Calculations on a neutral As interstitial in Sc5As3 in P63/mcm (32-atom cell) with HSE06 yield a density of states within about 0.4 eV of the Fermi level of 0.559 states/eV per atom.